Calculated properties

## monoclinic hafnium dioxide (P2₁/c), Nb(Hf)–Ca(Hf) pair, ground-state configuration in each charge state
HSE06 hybrid DFT results
remark: not checked against measurements
relaxation volume for q = -1, E_F at the VBM: 3.8 Å3
relaxation volume of the defect with charge -1, electron chemical potential at the CBM: 3.7 Å3
linear strain dependence of the formation energy under in-plane biaxial tension on (001), defect charge -1, Fermi level pinned at the valence band edge: -122 meV/%
linear coefficient of E_f(ε) for uniaxial stress in the [100] direction, ε > 0 in tension, charge state -1, ε_F at the VBM: -71 meV/%